* CrSbS3 (chromium antimony trisulfide) (#62), (001) face, 12.5 Å slab: PBEsol+DMFT largest long-lived d-shell local moment in the paramagnetic state 3.131 μ_B, maximum equal-time d-shell moment 3.339 μ_B
* hexagonal perovskite rubidium cobalt trichloride (#194), (11-20) face, 6.9 Å slab: PBEsol+DMFT largest long-lived d-shell local moment in the paramagnetic state 2.890 μ_B, maximum equal-time d-shell moment 2.909 μ_B
* α-tin (#227), substitutional niobium (NbSn), 12.5% Nb doping: PBEsol+DMFT largest long-lived d-shell local moment in the paramagnetic state 0.889 μ_B, maximum equal-time d-shell moment 2.027 μ_B
* LaFeCN (P4/nmm), Mn substituting for Fe, 1 in 8: PBEsol+DMFT largest long-lived d-shell local moment in the paramagnetic state 1.266 μ_B, maximum equal-time d-shell moment 2.326 μ_B
* Mn2 Pt9 Sn1 (#123), neutral vacancy on the platinum sublattice (VPt) (site 4 of 4), 24 atoms/cell: PBEsol+DMFT largest long-lived d-shell local moment in the paramagnetic state 3.995 μ_B, maximum equal-time d-shell moment 4.092 μ_B
* B2 cobalt aluminide (#221), manganese atom occupying an aluminum lattice site (MnAl), 6.25% Mn doping: PBEsol+DMFT largest long-lived d-shell local moment in the paramagnetic state 3.341 μ_B, maximum equal-time d-shell moment 3.536 μ_B
* Pd20 Te7 (#148): PBEsol+DMFT largest long-lived d-shell local moment in the paramagnetic state 0.021 μ_B, maximum equal-time d-shell moment 0.680 μ_B
* Au2 Co1 In2 (#156), gallium atom occupying a gold lattice site (GaAu) (11-fold site), 1 in every 12 substituted: PBEsol+DMFT largest long-lived d-shell local moment in the paramagnetic state 1.006 μ_B, maximum equal-time d-shell moment 1.624 μ_B
* L12 Ni3Fe, zirconium atom occupying an iron lattice site (ZrFe), 1 in every 8 substituted: PBEsol+DMFT largest long-lived d-shell local moment in the paramagnetic state 2.625 μ_B, maximum equal-time d-shell moment 2.814 μ_B
* Er1 Ge2 Mn2 (#139): PBEsol+DMFT largest long-lived d-shell local moment in the paramagnetic state 2.198 μ_B, maximum equal-time d-shell moment 2.776 μ_B
* Mn1 N1 Ni2 Pt1 (#123), cadmium atom occupying a manganese lattice site (CdMn), 1 in every 8 substituted: PBEsol+DMFT largest long-lived d-shell local moment in the paramagnetic state 3.645 μ_B, maximum equal-time d-shell moment 3.799 μ_B
* C2 S1 Se1 Ti4 (#187): PBEsol+DMFT largest long-lived d-shell local moment in the paramagnetic state 0.080 μ_B, maximum equal-time d-shell moment 1.558 μ_B